Simulation summary

Zr-alloyed CaTiO₃ perovskite with 3 Zr on the Ti sublattice per 8 formula units, one quasi-random cell, stress-free
functional: PBEsol
remark: not checked against measurements
formation energy relative to 0.625 perovskite CaTiO₃ + 0.375 perovskite CaZrO₃: 69.7 meV per formula unit